DFT results

Compound & Space group & Case & observed & Theory & Remark & Static relative permittivity \\
\hline
wurtzite aluminum antimonide & - & +1% biaxial strain in the (11-20) plane & unstrained AlSb (F-43m): static permittivity 11 (300 K) & DFT-PBEsol & doubtful & 13 \\
cubic barium fluoride & Fm$\bar{3}$m & - & static permittivity 7.32 (fluorite, 298 K) & PBE+D3 & - & 9 \\
orthorhombic zirconium titanate & P2$_1$2$_1$2 & -1.5% biaxial strain in the (010) plane & unstrained ZrTiO4 (Pbcn): static permittivity 42 (ceramic, at 7 GHz) & DFT-PBE & doubtful & 93 \\
monoclinic GaAl$_3$N$_4$ & Pm & +2% biaxial strain in the (010) plane & - & DFT-r2SCAN & - & 9 \\
NaCl-type lithium hydride & - & +1% biaxial strain in the (001) plane & unstrained LiH (Fm-3m): static permittivity 12.9 (table mostly at 300 K) & DFT-PBEsol & - & 15 \\
trigonal SrMg$_2$P$_2$ & P$\bar{3}$m1 & - & - & DFT-PBE & - & 14 \\
hexagonal lithium peroxide & P6$_3$/mmc & +0.75% biaxial strain in the (0001) plane & - & DFT-PBEsol & - & 9 \\
Ba2PCl & R-3m & +0.8% uniaxial strain along [11-20] & - & DFT-PBEsol & doubtful & 17 \\